We ran PBE0-D3(BJ)/SMD//B3LYP-D4 on the reaction H3PO4(aq) + Mo(O)2(OH)(NHMo(O)2(OH))(aq) → P(O)(OH)2(OMo(O)2(OH))(aq) + Mo(O)2(OH)(NH2)(aq) (un-ionized molecules at 1 M in pure water, without explicit solvation) (remark: checked against only a few measurements) and found that its Gibbs energy of reaction at 25 °C is -52.8 kJ/mol.